[r2SCAN meta-GGA] yttrium copper sulfide Y4CuS3 (Cmmm): ε1 at 633 nm = -2.2, imaginary part of the relative permittivity at 633 nm = 10